Computed values

According to RPBE//rev-vdW-DF2, AlH(CH3)2 adsorbed on Al/Ni-terminated NiAl(110) precovered with 3.0 Me-amd per nm² (1.64 nm² cell, Me-amd: N,N'-dimethylacetamidinate) (remark: the same calculation in rev-vdW-DF2 missed its lab check on clean surfaces) has an energy of adsorption (negative = exothermic) of 1.47 eV.
At the RPBE//rev-vdW-DF2 level, RhCl(CO)2 adsorbed on Rh(211) precovered with 3.7 Si per nm² (1.07 nm² cell) (remark: the same calculation in rev-vdW-DF2 missed its lab check on clean surfaces; a bond is so stretched that an adsorbate may be little more than its pieces; a ligand is bound by another atom than usual; an adsorbed state may be short-lived; it may split as it lands) shows an energy of adsorption (negative = exothermic) of -2.84 eV.
At the rev-vdW-DF2 level, Al(CH3)3 adsorbed on Al-terminated θ-CuAl2(001) precovered with 3.8 (Cp) per nm² (1.83 nm² cell) (remark: this method missed its lab check on clean surfaces; the surface itself rearranges; the search may have missed a lower arrangement of the layer) shows an energy of adsorption (negative = exothermic) of -0.83 eV.
At the r²SCAN+rVV10 level, OH adsorbed on GaAs(110), with one OH on each top Ga and one H on each top As (coverage 0.74 × 10¹⁴ cm⁻², molecular state) (remark: not checked against measurements; the surface is metastable, as it has a lower form; at best metastable, as a reacted form is lower in r2SCAN+rVV10; a bond of the surface opens) shows an adsorption energy, defined as E(adsorbate/surface) − E(surface) − E(free adsorbate) of -1.81 eV.
According to r²SCAN+rVV10, acetic acid adsorbed on bare amorphous HfO2 (coverage 0.84 × 10¹⁴ cm⁻², molecular state) (remark: not checked against measurements; one small patch, and a learned potential made the glass; at best metastable, as a reacted form is lower in r2SCAN+rVV10) has an adsorption energy, defined as E(adsorbate/surface) − E(surface) − E(free adsorbate) of -1.99 eV.
According to r²SCAN+rVV10, hexafluoroacetylacetone (enol) adsorbed on Si(111), with one CH3 on each top Si atom (coverage 0.87 × 10¹⁴ cm⁻², molecular state) (remark: not checked against measurements) has an adsorption energy, defined as E(adsorbate/surface) − E(surface) − E(free adsorbate) of -0.50 eV.
At the rev-vdW-DF2 level, Ru(0001) with adsorbed Ru(CO)5 (remark: this method missed its lab check; a ligand is bound by another atom than usual; some starts fell apart, so it may be short-lived) shows an energy of adsorption (negative = exothermic) of -4.55 eV and a formation energy relative to Ru(s), CH4(g), H2O(g) and H2(g) of 5.79 eV.
According to RPBE//rev-vdW-DF2, atomic Cl adsorbed on Co/Si-terminated CoSi(100) precovered with 3.2 Me-amd per nm² (1.56 nm² cell, Me-amd: N,N'-dimethylacetamidinate) (remark: the same calculation in rev-vdW-DF2 missed its lab check on clean surfaces; the layer rearranges into a lower form than its reference) has an energy of adsorption (negative = exothermic) of -2.84 eV.
At the optB88-vdW//rev-vdW-DF2 level, I atom adsorbed on Ir(111) at a F precoverage of 11.6 nm⁻² (lateral cell area: 1.03 nm²) (remark: the same calculation in rev-vdW-DF2 missed its lab check on clean surfaces) shows an energy of adsorption (negative = exothermic) of -3.60 eV and a coverage-induced change in adsorption energy from the clean surface (positive if weaker) of -0.58 eV.
According to r²SCAN+rVV10, acetic acid adsorbed on β-Si3N4(0001) with 6.0 Cl and 6.0 NH per nm² (coverage 0.67 × 10¹⁴ cm⁻², molecular state) (remark: not checked against measurements) has an adsorption energy, defined as E(adsorbate/surface) − E(surface) − E(free adsorbate) of -0.30 eV.
According to optB88-vdW//rev-vdW-DF2, MoI4 on the Si-terminated tetragonal MoSi2(112) surface at an initial I coverage of 5.6 atoms/nm² (lateral cell area: 1.24 nm²) (remark: the same calculation in rev-vdW-DF2 missed its lab check on clean surfaces; the surface itself rearranges; an adsorbed state may be short-lived; the search may have missed a lower arrangement of the layer) has an energy of adsorption (negative = exothermic) of -0.71 eV.
At the r²SCAN+rVV10 level, W(NtBu)2(NMe2)2 adsorbed on bare Pd(111) (coverage 0.61 × 10¹⁴ cm⁻², molecular state) (remark: this method missed its lab check) shows an adsorption energy, defined as E(adsorbate/surface) − E(surface) − E(free adsorbate) of -3.40 eV.
At the r²SCAN+rVV10 level, GaEt3 adsorbed on amorphous Al2O3 with 7.2 F per nm² (coverage 0.90 × 10¹⁴ cm⁻², molecular state) (remark: not checked against measurements; one small patch, and a learned potential made the glass; the surface is metastable, as it has a lower form; a bond of the surface opens) shows an adsorption energy, defined as E(adsorbate/surface) − E(surface) − E(free adsorbate) of -1.10 eV.
According to optB88-vdW//rev-vdW-DF2, an atomic Br adsorbate on the Si termination of Mo3Si(110) after preadsorption of O to an areal density of 11.8 atoms/nm² (lateral cell area: 1.35 nm²) (remark: the same calculation in rev-vdW-DF2 missed its lab check on clean surfaces; the surface itself rearranges; the layer has a lower arrangement that the search missed) has an energy of adsorption (negative = exothermic) of -2.84 eV.
According to RPBE//rev-vdW-DF2, WCl6 adsorbed on Si-terminated tetragonal WSi2(112) precovered with 4.8 CH3 per nm² (1.24 nm² cell) (remark: the same calculation in rev-vdW-DF2 missed its lab check on clean surfaces; includes a transfer of charge that depends on the cell, and is probably overstated) has an energy of adsorption (negative = exothermic) of 0.12 eV.
According to RPBE//rev-vdW-DF2, CH3I adsorbed on Pt(111) (remark: the same calculation in rev-vdW-DF2 missed its lab check) has an energy of adsorption (negative = exothermic) of -0.26 eV and a reaction energy to form it from the gases CH4, HI and H2 of 0.48 eV.